Computed values

Calculations on the C_N-V_N associate in β-Si3N4 [P63/m] (q = +2, N sites with N–Si = 1.73 Å (×3) and N–Si = 1.73–1.74 Å (×3), respectively) with r²SCAN (remark: such values missed their lab check; the frozen core may make Si's shifts 10 to 20% too large) yield a ΔEB(Si 2p) w.r.t. perfect bulk (initial-state approx., 1 atom, 1.5 Å from defect center) of 0.48 eV, a ΔEB(Si 2p) w.r.t. perfect bulk (initial-state approx., 1 atom, 2.6 Å from defect center) of 1.81 eV, a ΔEB(Si 2p) relative to the perfect crystal (initial state, mean of 2 atoms 2.7 Å from the defect centre) of 0.14 eV and a ΔEB(Si 2p) w.r.t. perfect bulk (initial-state approx., 1 atom, 3.7 Å from defect center) of 1.84 eV. Calculations on the point defect Sc_C in β-SiC (1×10²⁰ cm⁻³ defects in the +3 charge state, Sc displaced on relaxation into an interstitial–vacancy-like pair, without phonon–carrier scattering) with PBEsol (partly with r2SCAN force constants) + T-matrix and Boltzmann transport (remark: the same calculation in r2SCAN missed its lab check on dopants that give free carriers; the defect's scattering is probably a little low; from a small supercell, whose images affect the defect strongly) yield a mode-averaged phonon-defect scattering rate at ν = 2 THz of 13 ns⁻¹, a mode-averaged phonon-defect scattering rate at ν = 3 THz of 17 ns⁻¹, a mode-averaged phonon-defect scattering rate at ν = 4 THz of 130 ns⁻¹, a mode-averaged phonon-defect scattering rate at ν = 6 THz of 150 ns⁻¹, a mode-averaged phonon-defect scattering rate at ν = 8 THz of 190 ns⁻¹ and a mode-averaged phonon-defect scattering rate at ν = 12 THz of 160 ns⁻¹. With r²SCAN, we obtain for an O atom (bonded to 2 In and 1 Ga; to 3 In and 1 Ga without the defect; 3.09 Å from the defect) at interstitial H (charge -1; as a hydroxyl; nearest metals Zn at 2.6 Å, Ga at 2.6 Å, In at 2.8 Å, Ga at 2.9 Å and Zn at 3.3 Å) in amorphous indium gallium zinc oxide with an atomic ratio of In:Ga:Zn = 3:2:1 (remark: not checked against measurements; a learned potential made the glass; metals trap two of the electrons, and in HSE06 such forms are almost never as stable as charge +1; includes a lasting rearrangement of the glass; without the cell's charged background, about 0.2 eV higher per unit of positive charge; with the core hole its sign may differ) an initial-state O 1s core-level binding energy shift relative to the O average in the defect-free film of -0.10 eV and an initial-state ΔBE(O 1s) vs. the same atom without the defect of -0.28 eV. Calculations on the [010] step on the (100) surface of titanium nitride (TiN) [Fm-3m] (non-reconstructed (501) vicinal slab, 1 ML step height, 10.5 Å terrace width) with r2SCAN+rVV10 on rescaled PBEsol geometries (remark: this method missed its lab check) yield an energy to form one repeat length of step edge of 1063 meV and an E_step per unit length of 251.1 meV/Å. Calculations on the reaction Si(nPr)(OMe)3 → Si(nPr)(OMe)2* + OMe* (Si(nPr)(OMe)3 = trimethoxy(propyl)silane) on clean W(110) (cell footprint 1.13 nm², gas pressure set to 10 Pa) with transition-state theory on rev-vdW-DF2//r2SCAN+rVV10 (remark: this method missed its lab check on sticking probabilities; the adsorbed molecule has a nearly broken bond) yield an activation energy of the reaction from the adsorbed state, from the local Arrhenius slope at 250 °C of 0.12 eV and a log10 of the first-order rate constant for reaction of the adsorbed species, in s⁻¹, at 250 °C of 12.4. Calculations on boron at the Σ5 (210)[001] symmetric tilt grain boundary in fcc copper (A = 0.86 nm² per solute) with RPBE (remark: only its sign in r2SCAN was checked against measurements) yield a Rice-Wang strengthening energy per solute atom (positive = strengthening, negative = embrittling), solute in its most stable site on either fracture surface of 0.53 eV. Calculations on the ionization equilibrium C6H8O7 ⇌ H⁺ + C6H7O7⁻ (aqueous) (ligand, in any protonation state: citrate) with ωB97M-V/C-PCM//B3LYP-D4 with no outer waters and a literature proton hydration energy (remark: the same calculation in ωB97M-V/SMD missed its lab check) yield a dissociation constant (pKa, 25 °C) of 4.7. With rev-vdW-DF2//r2SCAN+rVV10, we obtain for the reaction Zr(C2H5)* + F* + C2H6(g) → Zr(C2H5)2* + HF(g) at a top Zr atom (originally bonded to 6 F) on β-ZrF4 (-111) facet (1.80 nm² supercell) (remark: not checked against measurements) a ΔE_uptake of the ligand of 2.87 eV. Calculations on the etch step (*O)SiF3 + HF(g) → *OH + SiF4(g) (HF breaking the last Si-O back bond; once the site has reacted with 1 HF) on amorphous SiO2 (4.1 OH/nm²) (initial bond lengths at one Si site: Si–F 1.56, 1.57, 1.57 Å, Si–O 1.59 Å, cell area 1.45 nm²) with rev-vdW-DF2//r2SCAN+rVV10 (remark: r2SCAN+rVV10 missed its lab check on barriers; one patch of a glass that a learned potential made; one site of one small amorphous model; the saddle covers only part of the step; the surface is metastable, as it has a lower form) yield a forward activation barrier starting from the adsorbed reactant of 1.39 eV, an energy of the transition state relative to the isolated reactants of 0.70 eV and a reverse activation energy from the adsorbed products of 1.03 eV. With RPBE, we obtain for off-center substitutional O at the Al site in Ni5Al3 intermetallic [Cmmm] (Al(2b) site, setting with a < b) (remark: not checked against measurements) a formation energy above that of the most favorable O site, at the Ni-rich extreme where the formation energy of a native defect falls to zero of 0.97 eV, a formation energy above that of the most favorable O site, at the Al-rich extreme where the formation energy of a native defect falls to zero of 1.83 eV and a ΔEf relative to the most stable O site (midpoint chemical potentials) of 1.40 eV. With r2SCAN on r2SCAN+rVV10 geometries, we obtain for a Hf atom (in C10H10ClHf; bonded to 10 C and Cl, and to O of the surface) of the adsorbed product of the step O-H* + HfCp2Cl2 → O-Hf(C5H5)2Cl* + HCl on hydroxylated m-HfO2(-111) slab with 2.3 singly coordinated and 2.3 bridge-bonded OH groups per nm² of surface (surface concentration Γ = 0.76 nm⁻²) (remark: the product may have lower forms) a Bader effective charge of hafnium in the ground state of 2.26 e, a Bader charge of Hf with the core hole (hole charge included) of 2.20 e and an increase in the adsorbate's Bader electron population with the core hole (an overestimate of the charge transfer) of 0.27. Calculations on the point defect P_i in titanium silicide (TiSi2) [Fddd] (P on the Si site with the host atom pushed off it, p(P2) = 1 bar, assuming no compound formation) with r2SCAN+rVV10 on rescaled r2SCAN geometries (remark: not checked against measurements; a lower, broken-up form of the interstitial isn't counted) yield a log10 of the phosphorus solubility (atoms per host atom) at 100 °C of -19.3, a log10 of the phosphorus solubility (atoms per host atom) at 400 °C of -12.5 and a log10 of the phosphorus solubility (atoms per host atom) at 800 °C of -9.2.